Calculated properties

| compound | symmetry | system | functional | remark | ²⁹Si isotropic hf coupling (Axx + Ayy + Azz)/3 [MHz] | b(²⁹Si) (A∥ = a + 2b) [MHz] |
|---|---|---|---|---|---|---|
| diamond cubic Si | Fd-3m | interstitial iron atom adjacent to a substitutional indium dopant, charge +1, spin 2, about Cs symmetry, nucleus: Si with 4 Si at 2.36 Å, 5.93 Å from the atom with the most spin, mean of 2 alike | hybrid DFT (HSE06) | the isotropic part lacks core polarization | -3.27 | -0.69 |
| 4H-SiC | P63mc | Ge on Si's site next to a vacancy of C, 4H polytype, charge -1, spin 1/2, on the hexagonal site of C and the hexagonal site of Si, about C1 symmetry, nucleus: Si with 3 C at 1.89 to 2.00 Å and 1 Si at 2.56 Å, 3.07 Å from the atom with the most spin | r2SCAN on HSE06 geometries | the isotropic part lacks core polarization | -45.8 | -5.42 |
| quartz (SiO2) | P3221 | fluorine replacing oxygen adjacent to aluminum replacing silicon, charge +1, spin 1/2, about C1 symmetry, nucleus: Si with 4 O at 1.60 to 1.63 Å, 3.65 Å from the atom with the most spin | PBEsol on HSE06 geometries | HSE06, which gave the structure, may spread the hole too far; the isotropic part lacks core polarization | 11.1 | -0.36 |
| beta-Si3N4 | - | interstitial tantalum atom, charge 0, spin 1/2, about S6 symmetry, nucleus: Si with 4 N at 1.74 to 1.76 Å, 2.76 Å from the atom with the most spin, mean of 6 alike | hybrid DFT (HSE06) | the isotropic part lacks core polarization | 3.63 | 0.51 |